First-principles data

Ca1 O6 V2 (space group #12), -1% [001] uniaxial strain; rev-vdW-DF2; calculated E_gap: 2.65 eV
Br1 P1 Zn2 (space group #122); HSE06; calculated E_gap: 2.84 eV
W (space group Pm-3n), -2.4% biaxial strain in the (110) plane; rMS-RPBEl; calculated E_gap: 0.00 eV [expt.: unstrained W (β, Pm-3n): band gap 0 eV (a metal, no gap)]
ordered Cd₀.₄Zn₀.₆S₀.₄Se₀.₆ (space group #160), (11-20)-plane biaxial strain: -2%; LDA; calculated E_gap: 0.70 eV
Pb3GeS4 (space group R-3m); HSE06; calculated E_gap: 0.66 eV
Al4 As1 S3 (space group #139), +1.2% [001] uniaxial strain; HSEsol; calculated E_gap: 0.00 eV
ordered Cd₀.₈Hg₀.₂Se₀.₂Te₀.₈ (space group #82), +1.2% [110] uniaxial strain; TM; calculated E_gap: 0.54 eV
ZrGa2-type TiAl₂, (100)-plane biaxial strain: -2%; MS-B86bl; calculated E_gap: 0.00 eV
ordered CsGeBr₀.₅Cl₂.₅ (space group #8); GW (G₀W₀@HSE06); calculated E_gap: 4.74 eV
Ba2CaPbTe4 (space group P2/m); RS-DDH; calculated E_gap: 2.66 eV
alpha-O, at a pressure of 3 GPa; MN15-L; calculated E_gap: 2.02 eV
Al1 B1 N2 (space group #6); HSE06; calculated E_gap: 2.63 eV
Ag3 As2 K3 (space group #166); HISS; calculated E_gap: 1.89 eV
Cd1 Na1 P1 Se4 (space group #82), using the NaCdPS₄ cell parameters; HSE06; calculated E_gap: 2.81 eV
arsenopyrite-type IrN₂; HSE06; calculated E_gap: 1.18 eV
Co2 Gd1 Ge2 (space group #139); SOGGA (remark: not the ground state); calculated E_gap: 0.00 eV
ordered Sn₀.₁₂₅Si₀.₈₇₅ (space group #160), using the GeSi₇ cell parameters; GFN1-xTB (tight binding) (remark: doubtful: so small a gap may close between the k-points); calculated E_gap: 0.03 eV
PdCuAl2 (space group Fm-3m); r2SCAN; calculated E_gap: 0.00 eV
Tl2SeSO5 (space group P1), on the lattice of Cs2SeSO5; GW (G₀W₀@HSE06); calculated E_gap: 6.03 eV
chalcopyrite MgSnP₂, +3.6% [110] uniaxial strain; HSE06; calculated E_gap: 1.95 eV
Br4 Cs2 I2 Mg1 Sr1 (space group #139); PBEsol+D3; calculated E_gap: 3.53 eV
Cd1 Ge1 Se4 Zn1 (space group #82), +1.2% [100] uniaxial strain; DD-RSH-CAM; calculated E_gap: 2.13 eV
SnPbSeTe (space group Pmn21); HSE12s; calculated E_gap: 0.94 eV
ordered Al₀.₈Ga₀.₂Sb₀.₈As₀.₂ (space group #44); DD-r²SCANH; calculated E_gap: 1.43 eV
ordered PbS₀.₇₅Te₀.₂₅ (space group #12); evGW0@r²SCAN; calculated E_gap: 0.88 eV
Ca1 Pt3 Sr1 Zn1 (space group #160), -0.75% [1-100] uniaxial strain; r2SCAN; calculated E_gap: 0.00 eV
WTiSiC3 (space group P3m1); HSE06; calculated E_gap: 0.00 eV
Cl4 K2 S1 (space group #139); PBEsol; calculated E_gap: 2.19 eV
ordered K₀.₅Na₀.₅PbBr₃ (space group #146); optB88-vdW; calculated E_gap: 2.75 eV
ordered Mg₀.₂Zn₀.₈Se (space group #160); HSE06; calculated E_gap: 2.54 eV
AuAlS2 (space group R-3m); GW (G₀W₀@HSE06); calculated E_gap: 2.71 eV
Al1 As1 C2 Zr4 (space group #187); PBEsol; calculated E_gap: 0.00 eV